BiTlF6 (space group Fm-3m), -1.2% uniaxial strain along [001] / r²SCAN / energy relative to the unstrained structure 2.184 meV per atom / uniaxial stress (+ tensile, − compressive) -2.326 GPa
CPb5Si8 (space group R3m) / GGA-PBEsol / mean atomic volume 21.9 A^3/atom
Sc2CuInO5 (space group P3m1) / GGA-PBEsol / mean atomic volume 12.3 A^3/atom
ClMnMoS4 (space group P4/nmm) / r2SCANh / computed VBM–CBM gap 0.00 eV
Hf2CoCu3Al2 (space group P3m1) / GGA-PBEsol / min. optical phonon freq. at Γ (imag. as negative) 99.86 cm-1
BiNa2S2ScSe2 (space group P2/m), +1.5% biaxial strain in the (001) plane, other dimensions held / GGA-PBEsol / energy at which optical absorption first reaches 10 per micrometre 2.262 eV / R at 589 nm 35.39 % / refractive index n (λ = 589 nm) 3.929 / k (589 nm) 0.164 / refractive index n (λ = 193 nm) 1.126 / k (193 nm) 1.317
Cu2N2Ti (space group P-3m1) / r²SCAN / electronic DOS in a window of about ±0.2 eV centered on the Fermi energy 0.184 states/eV per atom / arithmetic mean of the Voigt and Reuss shear moduli 93.60 GPa / VRH Young's modulus 241.5 GPa / c11 379.5 GPa / c12 123.5 GPa / c13 132.2 GPa
AuCuPd2Sn4 (space group P-3m1) / GGA-PBEsol / min. optical phonon freq. at Γ (imag. as negative) 58.73 cm-1
Cd3HgSe4 (space group Pmm2) / r2SCANh / computed VBM–CBM gap 1.05 eV
MnPd2Pt9 (space group P4/mmm) / r²SCAN / c13 207.4 GPa / c33 306.4 GPa / c44 89.77 GPa / largest atomic spin magnetic moment 4.153 μ_B / ν_VRH 0.366 / longitudinal wave velocity of the polycrystalline aggregate 4.262 km/s
AlGa7P4Sb4 (space group R3m) / SevenNet-l3i5 (machine-learned potential) / arithmetic mean of the Voigt and Reuss shear moduli 27.47 GPa / VRH Young's modulus 70.74 GPa / c11 95.05 GPa / c12 37.52 GPa / c13 34.27 GPa / c33 97.09 GPa
infinite-layer nickelate GdNiO2, at 12 GPa / GGA-PBEsol / lattice constant a 3.760 Å / c-axis lattice parameter 3.063 Å / ρ_calc 9.511 g cm⁻³ / average nearest-neighbor distance ⟨d_NN⟩ 2.016 Å / shortest Ni–neighbor distance in the first coordination shell 1.880 Å / distance from Ni to its farthest first-shell neighbor 1.880 Å
Sc6RuTe2 (space group P-62m) / OFR2 / mean atomic volume 21.6 A^3/atom
Cu4SSb4Se3Te4 (space group Pm), -1% biaxial strain in the (001) plane / rev-vdW-DF2 (remark: doubtful) / hole eff. mass (directional harmonic avg.) 0.412 m_0
Hg3S4Zn (space group Amm2) / MACE-MPA-0 (machine-learned potential) / arithmetic mean of the Voigt and Reuss shear moduli 17.84 GPa / VRH Young's modulus 47.98 GPa / ν_VRH 0.345 / longitudinal wave velocity of the polycrystalline aggregate 3.393 km/s / v_t (polycrystal) 1.651 km/s / elastic Debye temperature θ_D 188.3 K
Au4Ni2TaV (space group C222), on the lattice of TaVPt4Ni2 / GGA-PBEsol / computed VBM–CBM gap 0.00 eV